{"formula": "Zr2Mo2Se3Te5", "sg": "P3m1, trigonal", "xc": "DFT (PBE)", "density of states within about 0.4 eV of the Fermi level [states/eV per atom]": 0.438}